DFT results

N on O's site next to N on O's site in theta-Al2O3 (space group C2/m) (in its lowest form at each charge) was studied in DFT-HSE06 (remark: the pair may not be bound; not checked against measurements), where its lowest diagonal component of the elastic dipole tensor in its principal axes, for charge state -2 and a Fermi level at the valence band edge (positive if it swells the crystal) equals 7.6 eV, its intermediate principal component of the defect elastic dipole in charge state -2, Fermi energy at the valence-band maximum, positive for a defect that expands the host equals 10.1 eV and its highest principal component of the elastic dipole tensor, P_max (charge state -2, Fermi level at the valence band maximum, positive for expansion of the host) equals 11.4 eV.
O-site F adjacent to Zr-site Ga (F_O–Ga_Zr) in baddeleyite (ZrO₂) (energetically preferred configuration in each charge state) was studied in DD-r2SCAN (remark: not checked against measurements), where its lowest diagonal component of the elastic dipole tensor in its principal axes, for charge state -2 and a Fermi level at the valence band edge (positive if it swells the crystal) equals 10.7 eV, its intermediate principal component of the defect elastic dipole in charge state -2, Fermi energy at the valence-band maximum, positive for a defect that expands the host equals 14.7 eV and its highest principal component of the elastic dipole tensor, P_max (charge state -2, Fermi level at the valence band maximum, positive for expansion of the host) equals 23.2 eV.
Within DFT-r2SCAN, Ga on Si's site next to interstitial K in α-quartz SiO2 (space group P3221) (in its lowest form at each charge) (remark: depends on the cell's size; not checked against measurements) is found to have a lowest principal value of the force dipole tensor at defect charge q = 0 (positive when it dilates the crystal) of 7.1 eV, a second-largest principal component of the elastic dipole tensor for charge state 0 (positive if the defect expands the lattice) of 9.0 eV and a largest principal value of the elastic dipole tensor in charge state 0 (positive for lattice expansion) of 15.7 eV.
Within DD-r2SCAN, Hf-site Nb adjacent to Hf-site Sc (Nb_Hf–Sc_Hf) in monoclinic HfO₂ (energetically preferred configuration in each charge state) (remark: the supercell may bias an open shell's anisotropy; not checked against measurements) is found to have a lowest diagonal component of the elastic dipole tensor in its principal axes, for charge state +1 and a Fermi level at the valence band edge (positive if it swells the crystal) of -8.0 eV, an intermediate principal component of the defect elastic dipole in charge state +1, Fermi energy at the valence-band maximum, positive for a defect that expands the host of -2.4 eV and a highest principal component of the elastic dipole tensor, P_max (charge state +1, Fermi level at the valence band maximum, positive for expansion of the host) of -1.5 eV.
Y-site Ge adjacent to an O vacancy defect (Ge_Y–Vac_O) in C-type Y₂O₃ (energetically preferred configuration in each charge state) was studied in DD-r2SCAN (remark: not checked against measurements), where its lowest diagonal component of the elastic dipole tensor in its principal axes, for charge state -1 and a Fermi level at the valence band edge (positive if it swells the crystal) equals -2.9 eV, its intermediate principal component of the defect elastic dipole in charge state -1, Fermi energy at the valence-band maximum, positive for a defect that expands the host equals -0.7 eV and its highest principal component of the elastic dipole tensor, P_max (charge state -1, Fermi level at the valence band maximum, positive for expansion of the host) equals 9.6 eV.